a free-standing (100) film of 6 cation layers cut from polar orthorhombic (Pca21) Hf0.5Zr0.5O2, polar axis c, Hf and Zr in alternate planes, with 1 × (3 O replaced by 2 N) on each face per 26 Å² cell by r2SCAN+rVV10 (remark: not checked against measurements; the k-mesh can miss a band edge) -> electron affinity (from the bulk band edge, polarization's positive face) 3.43 eV, electron affinity (from the bulk band edge, polarization's negative face) 3.68 eV
periclase (MgO), Sc substituting for Mg, [defect] = 1×10²⁰ cm⁻³, q = +1, ignoring scattering from mobile carriers by r2SCAN + T-matrix and Boltzmann transport (remark: this method missed its lab check on dopants that give free carriers; the defect's scattering is probably a little low) -> mean phonon-defect scattering rate (2 THz) 0.079 ns⁻¹, mean phonon-defect scattering rate (3 THz) 0.28 ns⁻¹, mean phonon-defect scattering rate (4 THz) 0.81 ns⁻¹, mean phonon-defect scattering rate (6 THz) 13 ns⁻¹, mean phonon-defect scattering rate (8 THz) 64 ns⁻¹, mean phonon-defect scattering rate (12 THz) 110 ns⁻¹
anatase TiO2 (112) (bulk I41/amd, free-standing slab, 8 cation layers), clean slab by one-shot HSE06 on r2SCAN+rVV10 orbitals and geometries (remark: not checked against measurements; one-shot gaps come out too wide in this compound; the k-mesh can miss a band edge) -> electron affinity (from the bulk band edge, mean of both faces) 4.80 eV
monoclinic InGaZnO4 (P2/m, no. 10), N-Li pair (N_O–Li_Zn), Ga and Zn ordered in rows, charge +3, C1 symmetry, local vibrational mode: the 2nd highest of 3 found about its light atoms, an asymmetric O-N-O stretch by HSE06 at r2SCAN's lattice (remark: its lab check passed, but had no case like this; further local modes may be missing) -> harmonic wavenumber 956 cm-1
gas-phase dissociation Co(MeCp)2⁻ → Co(MeCp) + MeCp⁻ by ωB97M-V//ωB97X-D3(BJ) (remark: not checked against measurements) -> dissociation energy at 0 K 2.75 eV
monoclinic HfO2 (P21/c), interstitial Hf, net spin 0 μB at charge +2 and 1 μB at charge +1 by DD-r2SCAN -> transition level above valence band (+2/+1) 4.73 eV, transition level below conduction band (+2/+1) 1.85 eV
H-terminated Si(100)-(2×1), one H per surface dimer atom, reaction GeCl4 → GeCl3* + Cl* (opening one of the surface's Si-Si bonds), 1.18 nm² supercell, gas pressure 10 Pa by transition-state theory on optB88-vdW//r2SCAN+rVV10 (remark: r2SCAN+rVV10 missed its lab check on sticking probabilities; from a constrained structure, not a true saddle; with estimated vibrations) -> log10 of the rate constant of the reaction from the adsorbed state in s⁻¹ (250 °C) -1.6
bimolecular gas-phase abstraction step SiH3 + WCl6 → SiH3Cl + WCl5 by collision theory for hard spheres 5 Å across (remark: not checked against measurements; no saddle was found, and the real rate may be far lower) -> log10 of an upper bound on the rate constant in cm³ molecule⁻¹ s⁻¹ (100 °C, high-pressure limit) -9.4, log10 of an upper bound on the rate constant in cm³ molecule⁻¹ s⁻¹ (200 °C, high-pressure limit) -9.3, log10 of an upper bound on the rate constant in cm³ molecule⁻¹ s⁻¹ (300 °C, high-pressure limit) -9.3, log10 of an upper bound on the rate constant in cm³ molecule⁻¹ s⁻¹ (400 °C, high-pressure limit) -9.3
non-crystalline SiO2 with 4.1 surface OH groups per square nanometer, SiH3(NSi2H6) adsorbed, surface cell area 1.45 nm² by rev-vdW-DF2//r2SCAN+rVV10 (remark: not checked against measurements; one patch of a glass that a learned potential made; the slab has a lower form) -> molecular adsorption energy (negative if bound) -0.66 eV
amorphous In-Ga-Zn oxide (In:Ga:Zn = 1:3:2), O atom (bonded to 1 In and 2 Ga; 2.97 Å from the defect) at an O vacancy holding one H (charge +1; as H on metal; the missing O was bonded to 1 In, 1 Ga and 2 Zn; nearest metals Ga at 1.7 Å, Zn at 2.1 Å, Zn at 2.3 Å, In at 2.8 Å and Ga at 3.5 Å) by r²SCAN (remark: not checked against measurements; a learned potential made the glass; without the cell's charged background, about 0.2 eV higher per unit of positive charge; with the core hole its sign may differ) -> initial-state O 1s binding-energy shift (relative to its element's mean in the defect-free film) 0.30 eV, initial-state O 1s binding-energy shift (relative to the same atom without the defect) 0.22 eV
InF3 surface with (01-12) orientation, reaction In(acac)* + F* + Sn(acac)2(g) → In(acac)2* + SnF(acac)(g) at a top In atom (originally bonded to 6 F), 1.17 nm² supercell by HSE06-D3(BJ)//r2SCAN+rVV10 (remark: not checked against measurements; a state may be metastable; crowded by its periodic images) -> reaction energy of the ligand's uptake -0.17 eV
the gas-phase dissociative ionization e⁻ + NbCl5(CO) → NbCl4(CO) + Cl⁺ + 2 e⁻ by ωB97M-V//ωB97X-D3(BJ) (remark: not checked against measurements) -> thermochemical threshold energy at 0 K 15.68 eV